{"compound": "CoAg", "space_group": "R-3m", "system": "+0.8% biaxial strain in the (0001) plane", "method": "PBEsol", "a [Å]": 2.692, "unit cell dimension c [Å]": 13.24, "volumetric mass density [g/cm3]": 10.00, "mean NN distance [Å]": 2.692, "min. Co–1NN distance [Å]": 2.692, "longest center-to-vertex distance in the Co coordination polyhedron [Å]": 2.699}
{"compound": "MgSc4Al5", "space_group": "P4/mmm", "system": "-1.5% biaxial strain in the (001) plane", "method": "r2SCAN", "a [Å]": 3.143, "unit cell dimension c [Å]": 19.28, "volumetric mass density [g/cm3]": 2.957, "mean NN distance [Å]": 2.936, "min. Mg–1NN distance [Å]": 2.904, "longest center-to-vertex distance in the Mg coordination polyhedron [Å]": 3.143}
{"compound": "C8H7ClO2Ru", "space_group": "P-1", "method": "LDA", "remark": "doubtful", "electron effective mass [m0]": 2.86}
{"compound": "RbNCO", "space_group": "R3m", "system": "in the KNCO lattice", "method": "optB88-vdW", "lowest Γ-point phonon frequency excluding acoustic modes (imaginary reported as negative) [cm^-1]": 172.0}